At the HSE06-D3//r²SCAN+rVV10 level, amorphous Si<sub>3</sub>N<sub>4</sub> with 4.3 NH<sub>2</sub> and 4.3 NH per nm², with adsorbed SiH<sub>2</sub>I<sub>2</sub> (coverage 0.86 per nm², intact) (remark: not checked against measurements; partly dissociated, with a bond stretched by over 18%; one small patch, and a learned potential made the glass; the surface is metastable, as it has a lower form) shows an E<sub>ads</sub> (negative for stable adsorption) of -1.35 eV. According to ωB97M-V//r²SCAN+rVV10, WF6 adsorbed on bare amorphous InGaZnO4 (coverage 0.86 per nm², intact) (remark: not checked against measurements; partly dissociated, with a bond stretched by over 18%; one small patch, and a learned potential made the glass; a bond of the surface opens) has an E<sub>ads</sub> (negative for stable adsorption) of -2.58 eV.